DFT results

rev-vdW-DF2 predicts that atomic N adlayer on Ru(101̄5) (in-plane cell area 1.35 nm²) has an average formation energy per adsorbate at a coverage of 0.7 nm⁻², relative to gas-phase N₂ of -1.15 eV, an average formation energy per adsorbate at a coverage of 3.0 nm⁻², relative to gas-phase N₂ of -0.97 eV, an average formation energy per adsorbate at a coverage of 5.9 nm⁻², relative to gas-phase N₂ of -0.81 eV, an average formation energy per adsorbate at a coverage of 8.9 nm⁻², relative to gas-phase N₂ of -0.55 eV and an average formation energy per adsorbate at a coverage of 11.8 nm⁻², relative to gas-phase N₂ of -0.31 eV.
rev-vdW-DF2 predicts that an adlayer of OH on Si-terminated HfSi(210) (axes b < c < a) (1.07 nm² cell) (remark: not checked against measurements) has a mean reaction energy per adsorbate for forming the adlayer from H₂O(g) and H₂(g), at 0.9 nm⁻² of -1.27 eV, a mean reaction energy per adsorbate for forming the adlayer from H₂O(g) and H₂(g), at 3.7 nm⁻² of -1.25 eV, a mean reaction energy per adsorbate for forming the adlayer from H₂O(g) and H₂(g), at 7.5 nm⁻² of -1.12 eV and a mean reaction energy per adsorbate for forming the adlayer from H₂O(g) and H₂(g), at 9.4 nm⁻² of -1.04 eV.
optB88-vdW//rev-vdW-DF2 predicts that atomic P adlayer on Mo(110) (in-plane cell area 1.12 nm²) has a mean reaction energy per adsorbate for forming the adlayer from PH₃(g) and H₂(g), at 14.3 nm⁻² of -1.24 eV and a mean reaction energy per adsorbate for forming the adlayer from PH₃(g) and H₂(g), at 15.2 nm⁻² of -1.13 eV.
RPBE//rev-vdW-DF2 gives SiF on Rh(211) (in-plane cell area 1.07 nm²) an average formation energy per adsorbate at a coverage of 0.9 nm⁻², relative to gas-phase HF, SiH₄ and H₂ of -3.28 eV, an average formation energy per adsorbate at a coverage of 3.7 nm⁻², relative to gas-phase HF, SiH₄ and H₂ of -3.11 eV, an average formation energy per adsorbate at a coverage of 5.6 nm⁻², relative to gas-phase HF, SiH₄ and H₂ of -2.87 eV, an average formation energy per adsorbate at a coverage of 7.5 nm⁻², relative to gas-phase HF, SiH₄ and H₂ of -2.76 eV, an average formation energy per adsorbate at a coverage of 9.4 nm⁻², relative to gas-phase HF, SiH₄ and H₂ of -2.60 eV and an average formation energy per adsorbate at a coverage of 11.2 nm⁻², relative to gas-phase HF, SiH₄ and H₂ of -2.42 eV.
optB88-vdW//rev-vdW-DF2 predicts that H-adatom-covered hexagonal MoSi₂(101̄1) (Si-terminated) (in-plane cell area 1.07 nm²) (remark: not checked against measurements; the surface itself rearranges) has an average formation energy per adsorbate at a coverage of 23.4 nm⁻², relative to gas-phase H₂ of -0.03 eV.
r2SCAN+rVV10//rev-vdW-DF2 predicts that an adsorbed layer of OH on Al-terminated RuAl(100) (in-plane cell area 1.07 nm²) (remark: not checked against measurements; at best metastable in rev-vdW-DF2; lies above a mixture of thinner and denser layers in rev-vdW-DF2) has a mean reaction energy per adsorbate for forming the adlayer from H₂O(g) and H₂(g), at 15.8 nm⁻² of -1.14 eV.
rev-vdW-DF2 gives BH on W(110) (in-plane cell area 1.14 nm²) a mean reaction energy per adsorbate for forming the adlayer from BH₃(g) and H₂(g), at 0.9 nm⁻² of -1.94 eV, a mean reaction energy per adsorbate for forming the adlayer from BH₃(g) and H₂(g), at 5.3 nm⁻² of -2.15 eV, a mean reaction energy per adsorbate for forming the adlayer from BH₃(g) and H₂(g), at 7.9 nm⁻² of -2.08 eV, a mean reaction energy per adsorbate for forming the adlayer from BH₃(g) and H₂(g), at 14.1 nm⁻² of -2.01 eV, a mean reaction energy per adsorbate for forming the adlayer from BH₃(g) and H₂(g), at 16.7 nm⁻² of -1.87 eV and a mean reaction energy per adsorbate for forming the adlayer from BH₃(g) and H₂(g), at 19.3 nm⁻² of -1.75 eV.
r2SCAN+rVV10//rev-vdW-DF2 gives an adlayer of CH3O on Si-terminated C49-TiSi2(021) (axes a < c < b) (1.36 nm² cell) (remark: not checked against measurements; the surface itself rearranges; at best metastable in rev-vdW-DF2) an average formation energy per adsorbate at a coverage of 11.8 nm⁻², relative to gas-phase CH₄, H₂O and H₂ of 0.41 eV.
r2SCAN+rVV10//rev-vdW-DF2 predicts that an adlayer of Cp on Ni-terminated δ-Ni2Si(100) (axes b < a < c) (in-plane cell area 1.05 nm²) (remark: not checked against measurements; at best metastable in rev-vdW-DF2; a forced packing, past saturation) has a mean reaction energy per adsorbate for forming the adlayer from CH₄(g) and H₂(g), at 4.8 nm⁻² of 6.47 eV.
RPBE//rev-vdW-DF2 gives CH₃C on Cu(111) (in-plane cell area 0.9 nm²) a mean reaction energy per adsorbate for forming the adlayer from CH₄(g) and H₂(g), at 1.1 nm⁻² of 3.45 eV, a mean reaction energy per adsorbate for forming the adlayer from CH₄(g) and H₂(g), at 2.2 nm⁻² of 3.43 eV, a mean reaction energy per adsorbate for forming the adlayer from CH₄(g) and H₂(g), at 3.3 nm⁻² of 3.43 eV, a mean reaction energy per adsorbate for forming the adlayer from CH₄(g) and H₂(g), at 4.4 nm⁻² of 3.42 eV, a mean reaction energy per adsorbate for forming the adlayer from CH₄(g) and H₂(g), at 5.5 nm⁻² of 3.54 eV and a mean reaction energy per adsorbate for forming the adlayer from CH₄(g) and H₂(g), at 6.7 nm⁻² of 3.65 eV.
rev-vdW-DF2 predicts that F-adsorbed RhSi(011) (MnP-type, Si-terminated, axes b < a < c) (in-plane cell area 1.58 nm²) (remark: not checked against measurements; the surface itself rearranges; lies above a mixture of thinner and denser layers in rev-vdW-DF2; may be far too high, as forms that rebuild the surface were set aside) has an average formation energy per adsorbate at a coverage of 10.1 nm⁻², relative to gas-phase F₂ of -3.65 eV.
optB88-vdW//rev-vdW-DF2 gives an adsorbed layer of N(CH₃)₂ on Al-terminated Al₃Ta(110) (in-plane cell area 1.4 nm²) (remark: not checked against measurements; a forced packing, past saturation) an average formation energy per adsorbate at a coverage of 6.5 nm⁻², relative to gas-phase CH₄, NH₃ and H₂ of 1.52 eV.
optB88-vdW//rev-vdW-DF2 gives atomic Al on the Al-terminated Ni₂Al₃(101̄1) surface (in-plane cell area 1.21 nm²) (remark: not checked against measurements; the program warned about an electronic state) an E_f per adsorbate at 6.6 nm⁻² (average, referenced to bulk Al) of -0.11 eV, an E_f per adsorbate at 8.3 nm⁻² (average, referenced to bulk Al) of -0.12 eV, an E_f per adsorbate at 10.8 nm⁻² (average, referenced to bulk Al) of -0.09 eV and an E_f per adsorbate at 12.4 nm⁻² (average, referenced to bulk Al) of -0.08 eV.
rev-vdW-DF2 predicts that atomic nitrogen adsorbed as a layer on Ni/Si-terminated NiSi(111) (in-plane cell area 1.16 nm²) (remark: not checked against measurements) has an average formation energy per adsorbate at a coverage of 0.9 nm⁻², relative to gas-phase N₂ of -0.71 eV and an average formation energy per adsorbate at a coverage of 3.5 nm⁻², relative to gas-phase N₂ of -0.69 eV.
RPBE//rev-vdW-DF2 gives an adlayer of CHC on N/Ti-terminated TiN(100) (1.07 nm² cell) (remark: not checked against measurements) a mean reaction energy per adsorbate for forming the adlayer from CH₄(g) and H₂(g), at 0.9 nm⁻² of 4.33 eV and a mean reaction energy per adsorbate for forming the adlayer from CH₄(g) and H₂(g), at 3.7 nm⁻² of 4.57 eV.
rev-vdW-DF2 predicts that an adlayer of TiCp on Al-terminated Al3Ti(110) (1.87 nm² cell) (remark: not checked against measurements) has a mean reaction energy per adsorbate for forming the adlayer from Ti(s), CH₄(g) and H₂(g), at 0.5 nm⁻² of 3.93 eV, a mean reaction energy per adsorbate for forming the adlayer from Ti(s), CH₄(g) and H₂(g), at 1.1 nm⁻² of 3.91 eV, a mean reaction energy per adsorbate for forming the adlayer from Ti(s), CH₄(g) and H₂(g), at 2.1 nm⁻² of 3.91 eV, a mean reaction energy per adsorbate for forming the adlayer from Ti(s), CH₄(g) and H₂(g), at 2.7 nm⁻² of 4.00 eV and a mean reaction energy per adsorbate for forming the adlayer from Ti(s), CH₄(g) and H₂(g), at 3.2 nm⁻² of 4.05 eV.